Simulation summary

Compound  Space group  Case  Functional  Remark  Change in relaxed cleavage energy per manganese atom (energy of segregation from the crystal to the cleaved surface, negative means embrittlement) [eV]  Relative change in relaxed work of separation with respect to the pure crystal [%]
Rh  Fm-3m  cleavage through a sheet of Mn on Rh sites in the (111) plane, 4.0 Mn per nm² or 1 per 4 primitive cells of the plane, neutral cell, cut between atomic planes 2.19 Å apart  RPBE on rescaled r²SCAN geometries  the same calculation in r2SCAN missed its lab check  -0.05  -0.8